| Formula | Symmetry | Case | Theory | Remark | Lowest stable net charge [e] |
|---|---|---|---|---|---|
| GaInZnO4 | R3m | platinum atom occupying a zinc lattice site (Pt_Zn) | DD-RSH-CAM | a further charge may be stable | 0.00 |